First-principles data

an O vacancy with added 2 H near the interface of Al2O3 on Ge(001), 0.4 Å into the amorphous Al2O3 from interface 1, the upper (001) face of Ge against Al2O3 / HSE (remark: one site in one model) / net spin moment of the cell at charge +1 1 μ_B / maximum Hirshfeld spin moment on a single atom (Ge), charge state +1 0.42 μ_B
Li solute atom at the Σ3 (111) symmetric tilt grain boundary about [1-10] in fcc Cu, solute on the Cu site 2.1 Å away from the interface plane, boundary area of 0.66 nm² per solute atom / r²SCAN (remark: this method missed its lab check) / segregation energy ΔE_seg from a bulk Cu substitutional site (negative if bound) 0.00 eV
amorphous In2O3, O atom (bonded to 4 In; 3.46 Å from the defect) at an O vacancy holding one H (charge +1; as H on metal; the missing O was bonded to 3 In; nearest metals In at 2.1 Å, In at 2.2 Å, In at 2.3 Å, In at 3.1 Å and In at 3.2 Å) / r²SCAN (remark: such values missed their lab check; a learned potential made the glass) / oxygen-17 quadrupolar coupling C_Q -2.71 MHz / asymmetry parameter of the nuclear quadrupole interaction 0.62
joint HF–H3PO4 attack on the Si-O bond of Si(OH)2F-OH in water, reactants plus 3 explicit H2O, preformed etchant complex conc. 1 M, associative mechanism / PBE0-D3(BJ)/SMD//B3LYP-D4 (remark: this method missed its lab check) / ΔGPC relative to isolated reactants (T = 25 °C) -6.7 kJ mol⁻¹
aqueous conversion of [Ce(NO2)(H2O)7]²⁺ (distorted capped square antiprismatic, doublet, ligand bound by 2 O) to [Ce(NO2)(H2O)8]²⁺ (capped square antiprismatic, doublet, ligand bound by 1 O), balanced by liquid water; ligand, in any protonation state: nitrite / ωB97M-V/SMD//B3LYP-D4 with no outer waters (remark: not checked against measurements) / ΔG° at 25 °C 15.7 kJ mol⁻¹
rearranged form of amorphous Al2O3 with F, one impact of a neutral 35 eV Ar atom, incident along the normal, on a line that passes 1.32 Å from F 0.7 Å above the top and 1.45 Å from Al 0.5 Å below the top, slab at 0 K, depths below the host's highest atom, negative above it / r2SCAN molecular dynamics (remark: one trajectory, not a mean; a learned potential made the glass) / projectile depth in the 32 fs snapshot -0.10 Å / projectile depth in the 34.8 fs snapshot 0.07 Å / projectile depth in the 58.1 fs snapshot 0.77 Å / projectile depth in the 90.7 fs snapshot 0.72 Å / projectile depth in the 131.7 fs snapshot -0.46 Å / projectile depth in the 165.2 fs snapshot -1.75 Å
clean Mo(110), ordered monolayer of the thiol C7H8S (R-SH → RS* + ½ H2, R = benzyl), molecular coverage 4.09 nm⁻², 2 per periodic cell / optB88-vdW on rev-vdW-DF2 geometries (remark: this kind of calculation missed its lab check; such changes were mostly too negative; noisy by about 0.05 eV) / work function difference (coated minus uncoated) -1.43 eV
the reaction SiH2CH3* → SiHCH3* + H* on Si-terminated HfSi(210) (axes b < c < a) / harmonic transition-state theory on optB88-vdW//rev-vdW-DF2 (remark: the same calculation in rev-vdW-DF2 missed its lab check on barriers) / log₁₀ of the forward rate constant kf (s⁻¹) at 200 °C 10.5 / log₁₀ of the forward rate constant kf (s⁻¹) at 300 °C 11.0 / log₁₀ of the forward rate constant kf (s⁻¹) at 400 °C 11.3 / log10 of the backward rate constant in site⁻¹ s⁻¹ at 300 °C and unit coverages 11.6
interstitial H near the interface of amorphous SiO2 on β-Ga2O3(-201), 0.1 Å into the β-Ga2O3 from interface 2, bonded to 1 O at charge +1, bonded to 1 Ga at charge -1, Fermi level at the VBM of β-Ga2O3, against H2 molecules / HSE (remark: one site in one model; the H stays a proton, with its electrons on the stack's own atoms; not checked against measurements) / defect formation energy in charge state 0 1.17 eV
surface-bound CH2CHCH on aluminum-terminated Ni2Al3(10-11) / r2SCAN+rVV10//rev-vdW-DF2 (remark: the same calculation in rev-vdW-DF2 missed its lab check) / formation energy with CH4(g) and H2(g) as reference states 2.48 eV
HfZrO4 (space group Pc), Sc on Hf's site next to Sc on Hf's site, polar orthorhombic phase, Hf and Zr in alternate (001) planes, charge -1, spin 1/2, about C1 symmetry, nucleus: O with 2 Sc at 2.15 to 2.25 Å and 1 Zr at 2.25 Å, with the most spin / HSE (remark: this charge is never the stable one) / oxygen-17 hyperfine interaction tensor eigenvalue closest to zero 78.2 MHz / ¹⁷O A-tensor eigenvalue of intermediate magnitude 79.2 MHz / ¹⁷O A-tensor eigenvalue of largest magnitude -294 MHz / core spin-polarisation contribution to A_iso(¹⁷O) 106 MHz
an O vacancy near the interface of SiO2 on Si(001), 3.1 Å into the amorphous SiO2 from interface 2, at a site bonded to 2 Si / HSE (remark: one site in one model; one charge is only metastable; the carrier is trapped on other atoms nearby; its rebonding leaves an atom further out short of a bond; the defect moves or rebonds away from this site; this method missed its lab check; includes rebonding) / vertical trap level ET − EV(Si) for charge +1 → 0 0.73 eV / relaxation energy after the vertical transition from charge +1 to 0 1.97 eV / mass-weighted displacement ΔQ between charge states +1 and 0 9.0 amu^½ Å